Computed values

a 4-layer stack of GaSe in AbbA BccB CaaC AbbA stacking, sites lettered from the bottom, anions in capitals | r2SCAN+rVV10 (remark: not checked against measurements) | ⟨φ⟩_2 − ⟨φ⟩_1 (layer averages of the electrostatic potential at the atoms, numbered from the lowest layer) -10.7 mV | sheet density of electrons donated by layer 1 to layer 2 above 0.59 ×10¹² cm⁻² | ⟨φ⟩_3 − ⟨φ⟩_2 (layer averages of the electrostatic potential at the atoms, numbered from the lowest layer) -17.7 mV | sheet density of electrons donated by layer 2 to layer 3 above 0.66 ×10¹² cm⁻² | ⟨φ⟩_4 − ⟨φ⟩_3 (layer averages of the electrostatic potential at the atoms, numbered from the lowest layer) -25.1 mV | sheet density of electrons donated by layer 3 to layer 4 above 0.72 ×10¹² cm⁻²
substitutional C at the Ti site 4.2 Å below the Al-terminated γ-TiAl(110) surface, 4-atom reference cell for Miller indices, C off its nominal site in the optimized geometry | r2SCAN+rVV10 on rescaled rev-vdW-DF2 geometries (remark: the same calculation in rev-vdW-DF2 missed its lab check on pure metals; the slab may have a lower magnetic state) | ΔE_sub for C replacing Ti, with μ(C) = E(CH4, gas) − 2 E(H2, gas) and μ(Ti) = E(solid Ti) per atom 2.83 eV
(212) twin boundary in C11b WSi2 | LAK + Landauer transport (remark: the same calculation in r2SCAN missed its lab check on pure metals' clean boundaries; sensitive to the cell, as the crystal has few channels) | ASR (area-specific resistance) 16.5 fΩ m² | mean reflection coefficient for electrons 69.6 % | Landauer conductance per unit area 0.04213 ×10¹⁵ S/m²
adsorbed HI on hydroxylated anatase-TiO2(001), 4.7 terminal OH/nm², coverage 0.78 per nm², reacted: split into I (on Ti) and H (on O), 1 I-H bond opened | ωB97M-V//r2SCAN+rVV10 (remark: not checked against measurements; the real surface's reconstruction is left out; other products may be lower) | energy of reactive adsorption from the gas phase, negative for exothermic adsorption -0.86 eV